Computed values

compound, case, functional, remark, result
amorphous HfO2 with 6.7 OH per nm², "surface O atom (bonded to H and Hf, and to Si of the adsorbate; 2.0 Å below the adsorbate-free surface's top heavy atom; one of 2 alike) beside intact adsorbed SiF4, coverage 0.84 per nm²", r2SCAN on r2SCAN+rVV10 geometries, "one small patch, and a learned potential made the glass", "ground-state q_Bader(O) -1.40 e; net Bader charge of the core-ionized oxygen atom, core-hole charge included -0.87 e; initial-state ΔBE(O 1s) range across like atoms (max − min) 0.10 eV"
low quartz (silica), "nitrogen-phosphorus pair (N_O–P_Si), charge 0", r2SCAN meta-GGA, -, mean Bader charge on 2 O atoms at 3.4 Å from the defect centre -1.62 e; Bader charge on a single O atom at 3.7 Å from the defect centre -1.62 e; Bader charge on a single O atom at 3.8 Å from the defect centre -1.61 e
amorphous Al2O3 with 7.2 OH per nm², "surface O atom (bonded to H and 2 Al; donating an H bond to O; 2.5 Å below the adsorbate-free surface's top heavy atom) beside intact adsorbed GeCl4, coverage 0.90 per nm²", r2SCAN on r2SCAN+rVV10 geometries, "one small patch, and a learned potential made the glass; the surface is metastable, as it has a lower form; a bond of the surface opens", "ground-state q_Bader(O) -1.57 e; net Bader charge of the core-ionized oxygen atom, core-hole charge included -0.91 e"